Calculated properties

At the MACE-MPA-0 (machine-learned potential) level, tetragonal Na2CdGeO4 (#82) shows a single-crystal elastic constant C44 of 38.57 GPa, an isotropic Poisson ratio (VRH) of 0.344, a v_L (polycrystal) of 4.778 km s⁻¹, a S-wave velocity of the polycrystalline material of 2.327 km s⁻¹ and a Debye characteristic temperature from elastic data of 314.4 K.
According to r2SCAN, tetragonal iron silicide (FeSi2) (#136) has a single-crystal elastic constant C44 of 93.24 GPa and an isotropic Poisson ratio (VRH) of 0.274.
At the PET-OMAD-S (machine-learned potential) level, tetragonal intermetallic Hf2Sn (#140) shows a single-crystal elastic constant C44 of 70.94 GPa, an isotropic Poisson ratio (VRH) of 0.285, a v_L (polycrystal) of 3.986 km s⁻¹, a S-wave velocity of the polycrystalline material of 2.185 km s⁻¹ and a Debye characteristic temperature from elastic data of 260.2 K.
At the PET-OMat-S (machine-learned potential) level, tetragonal intermetallic MnFe2Al3 (#123) shows a single-crystal elastic constant C44 of 130.2 GPa, an isotropic Poisson ratio (VRH) of 0.277, a v_L (polycrystal) of 6.849 km s⁻¹, a S-wave velocity of the polycrystalline material of 3.804 km s⁻¹ and a Debye characteristic temperature from elastic data of 548.2 K.
According to PBEsol, BaFeO6I (P312) (remark: not the ground state) has a single-crystal elastic constant C44 of 34.65 GPa, a maximum atom-resolved spin moment of 3.886 Bohr magnetons, an isotropic Poisson ratio (VRH) of 0.322, a v_L (polycrystal) of 5.192 km s⁻¹, a S-wave velocity of the polycrystalline material of 2.659 km s⁻¹ and a Debye characteristic temperature from elastic data of 359.2 K.
According to MACE-MPA-0 (machine-learned potential), tetragonal nickel gallium silicide (Ni2GaSi) (#123) has a single-crystal elastic constant C44 of 43.42 GPa, an isotropic Poisson ratio (VRH) of 0.401, a v_L (polycrystal) of 5.073 km s⁻¹, a S-wave velocity of the polycrystalline material of 2.060 km s⁻¹ and a Debye characteristic temperature from elastic data of 305.2 K.
At the SevenNet-l3i5 (machine-learned potential) level, tetragonal intermetallic Fe5CoNi4 (#83) (remark: doubtful: it relaxed to a cell whose proportions differ from the given one's by over 8%) shows a single-crystal elastic constant C44 of 111.9 GPa, an isotropic Poisson ratio (VRH) of 0.365, a v_L (polycrystal) of 6.004 km s⁻¹, a S-wave velocity of the polycrystalline material of 2.766 km s⁻¹ and a Debye characteristic temperature from elastic data of 413.1 K.
At the PET-OMat-S+D3(BJ) (machine-learned potential) level, chalcopyrite MgSiP2 (#122) shows a single-crystal elastic constant C44 of 52.73 GPa, an isotropic Poisson ratio (VRH) of 0.314, a v_L (polycrystal) of 7.176 km s⁻¹, a S-wave velocity of the polycrystalline material of 3.737 km s⁻¹ and a Debye characteristic temperature from elastic data of 455.7 K.
At the MACE-MPA-0 (machine-learned potential) level, tetragonal intermetallic MnCo2Sn (#123) shows a single-crystal elastic constant C44 of 118.3 GPa and an isotropic Poisson ratio (VRH) of 0.302.
At the MACE-MPA-0 (machine-learned potential) level, tetragonal Y2Ge3N4O3 (#113) shows a single-crystal elastic constant C44 of 54.24 GPa, an isotropic Poisson ratio (VRH) of 0.292, a v_L (polycrystal) of 6.556 km s⁻¹, a S-wave velocity of the polycrystalline material of 3.555 km s⁻¹ and a Debye characteristic temperature from elastic data of 497.5 K.
According to HSE06, SrTiO3 (R3m) has a single-crystal elastic constant C44 of 45.11 GPa, an isotropic Poisson ratio (VRH) of 0.301, a v_L (polycrystal) of 6.793 km s⁻¹, a S-wave velocity of the polycrystalline material of 3.625 km s⁻¹ and a Debye characteristic temperature from elastic data of 528.5 K. In the lab, SrTiO3 (Pm-3m) shows a Poisson's ratio of 0.232 (bulk) and a Debye temperature of 490 K. In the lab, SrTiO3 (perovskite structure, Pm-3m) shows a longitudinal speed of sound of 8.03 km/s (polycrystal). In the lab, SrTiO3 (perovskite, cubic, Pm-3m) shows a transverse speed of sound of 4.778 km/s (298 K, Hill average of single-crystal constants, ultrasonic pulse).
According to PET-OMat-S+D3(BJ) (machine-learned potential), tetragonal gallium aluminum nitride (GaAl4N5) (#82) has a single-crystal elastic constant C44 of 173.4 GPa, an isotropic Poisson ratio (VRH) of 0.241, a hardness (Vickers, empirical estimate) of 18.40 GPa, a v_L (polycrystal) of 9.618 km s⁻¹, a S-wave velocity of the polycrystalline material of 5.616 km s⁻¹ and a Debye characteristic temperature from elastic data of 843.0 K.
According to PET-OMAD-S (machine-learned potential), hexagonal intermetallic KPbBi (#186) has a single-crystal elastic constant C44 of 11.32 GPa, an isotropic Poisson ratio (VRH) of 0.276, a v_L (polycrystal) of 2.171 km s⁻¹, a S-wave velocity of the polycrystalline material of 1.207 km s⁻¹ and a Debye characteristic temperature from elastic data of 118.1 K.
According to PET-MAD-S 1.6 (machine-learned potential), CaMg4Au2 (P42/mnm) has a single-crystal elastic constant C44 of 33.00 GPa, an isotropic Poisson ratio (VRH) of 0.326, a v_L (polycrystal) of 3.920 km s⁻¹, a S-wave velocity of the polycrystalline material of 1.992 km s⁻¹ and a Debye characteristic temperature from elastic data of 237.5 K.
At the PET-MAD-S 1.6 (machine-learned potential) level, tetragonal intermetallic Ca5InGa2 (#140) shows a single-crystal elastic constant C44 of 21.74 GPa and an isotropic Poisson ratio (VRH) of 0.272.
At the r2SCAN level, tetragonal RbBrF (#139) shows a single-crystal elastic constant C44 of 4.07 GPa, an isotropic Poisson ratio (VRH) of 0.328, a v_L (polycrystal) of 3.000 km s⁻¹, a S-wave velocity of the polycrystalline material of 1.518 km s⁻¹ and a Debye characteristic temperature from elastic data of 169.5 K.
According to MACE-MPA-0 (machine-learned potential), tetragonal yttrium iron arsenide (YFe4As2) (#136) has a single-crystal elastic constant C44 of 63.16 GPa, an isotropic Poisson ratio (VRH) of 0.303, a v_L (polycrystal) of 4.827 km s⁻¹, a S-wave velocity of the polycrystalline material of 2.566 km s⁻¹ and a Debye characteristic temperature from elastic data of 351.4 K.
At the SevenNet-l3i5 (machine-learned potential) level, ZrCoPt2 (I4/mmm) shows a single-crystal elastic constant C44 of 85.90 GPa, an isotropic Poisson ratio (VRH) of 0.356, a v_L (polycrystal) of 4.478 km s⁻¹, a S-wave velocity of the polycrystalline material of 2.118 km s⁻¹ and a Debye characteristic temperature from elastic data of 282.6 K.
At the AM05 level, tetragonal potassium copper hydride (KCuH2) (#122) shows a single-crystal elastic constant C44 of 15.06 GPa, an isotropic Poisson ratio (VRH) of 0.288, a v_L (polycrystal) of 4.072 km s⁻¹, a S-wave velocity of the polycrystalline material of 2.222 km s⁻¹ and a Debye characteristic temperature from elastic data of 310.5 K.
According to PET-OMat-S (machine-learned potential), tetragonal intermetallic FeCoZn (#107) has a single-crystal elastic constant C44 of 105.7 GPa and an isotropic Poisson ratio (VRH) of 0.335.
At the SevenNet-l3i5 (machine-learned potential) level, Ba2PdSe (R-3m) shows a single-crystal elastic constant C44 of 16.42 GPa, an isotropic Poisson ratio (VRH) of 0.278, a v_L (polycrystal) of 3.102 km s⁻¹, a S-wave velocity of the polycrystalline material of 1.719 km s⁻¹ and a Debye characteristic temperature from elastic data of 169.3 K.
According to PET-MAD-S 1.6 (machine-learned potential), tetragonal intermetallic Ti8In (#139) has a single-crystal elastic constant C44 of 77.45 GPa, an isotropic Poisson ratio (VRH) of 0.298, a v_L (polycrystal) of 5.606 km s⁻¹, a S-wave velocity of the polycrystalline material of 3.005 km s⁻¹ and a Debye characteristic temperature from elastic data of 383.0 K.
At the HSE06 level, Cs4BeAs2 (R-3m) shows a single-crystal elastic constant C44 of 4.34 GPa, an isotropic Poisson ratio (VRH) of 0.303, a v_L (polycrystal) of 2.385 km s⁻¹, a S-wave velocity of the polycrystalline material of 1.268 km s⁻¹ and a Debye characteristic temperature from elastic data of 119.7 K.
At the PET-MAD-S 1.6 (machine-learned potential) level, tetragonal intermetallic Ta8Sn (#139) shows a single-crystal elastic constant C44 of 59.17 GPa and an isotropic Poisson ratio (VRH) of 0.398.
At the PET-MAD-S 1.6+D3(BJ) (machine-learned potential) level, rhombohedral strontium titanium fluoride (SrTiF6) (#166) shows a single-crystal elastic constant C44 of 21.64 GPa, an isotropic Poisson ratio (VRH) of 0.335, a v_L (polycrystal) of 5.020 km s⁻¹, a S-wave velocity of the polycrystalline material of 2.502 km s⁻¹ and a Debye characteristic temperature from elastic data of 357.9 K.
At the PBEsol level, rhombohedral francium osmium fluoride (FrOsF6) (#148) shows a single-crystal elastic constant C44 of 2.87 GPa, a maximum atom-resolved spin moment of 1.588 Bohr magnetons, an isotropic Poisson ratio (VRH) of 0.244, a v_L (polycrystal) of 1.642 km s⁻¹, a S-wave velocity of the polycrystalline material of 0.956 km s⁻¹ and a Debye characteristic temperature from elastic data of 117.7 K.
According to PET-OMat-S (machine-learned potential), Cs2TaBr6 (P-3m1) has a single-crystal elastic constant C44 of 0.65 GPa, an isotropic Poisson ratio (VRH) of 0.332, a v_L (polycrystal) of 1.482 km s⁻¹, a S-wave velocity of the polycrystalline material of 0.743 km s⁻¹ and a Debye characteristic temperature from elastic data of 73.55 K.
At the PET-OMAD-S (machine-learned potential) level, BaIr2BAs (I4mm) shows a single-crystal elastic constant C44 of 41.61 GPa, an isotropic Poisson ratio (VRH) of 0.248, a v_L (polycrystal) of 3.936 km s⁻¹, a S-wave velocity of the polycrystalline material of 2.277 km s⁻¹ and a Debye characteristic temperature from elastic data of 282.2 K.
According to MACE-MPA-0 (machine-learned potential), tetragonal intermetallic V7Pt (#139) has a single-crystal elastic constant C44 of 58.25 GPa, an isotropic Poisson ratio (VRH) of 0.366, a v_L (polycrystal) of 5.917 km s⁻¹, a S-wave velocity of the polycrystalline material of 2.721 km s⁻¹ and a Debye characteristic temperature from elastic data of 382.8 K.
At the MACE-MPA-0 (machine-learned potential) level, rhombohedral intermetallic Ni2CuAl (#166) shows a single-crystal elastic constant C44 of 62.20 GPa and an isotropic Poisson ratio (VRH) of 0.316.
According to PET-OMAD-S (machine-learned potential), hexagonal intermetallic Sr2CaAg6 (#191) has a single-crystal elastic constant C44 of 18.92 GPa, an isotropic Poisson ratio (VRH) of 0.322, a v_L (polycrystal) of 3.227 km s⁻¹, a S-wave velocity of the polycrystalline material of 1.655 km s⁻¹ and a Debye characteristic temperature from elastic data of 190.0 K.
According to PET-OMAD-S (machine-learned potential), rhombohedral InGa5BAs7 (#160) has a single-crystal elastic constant C44 of 30.57 GPa, an isotropic Poisson ratio (VRH) of 0.276 and a hardness (Vickers, empirical estimate) of 5.336 GPa.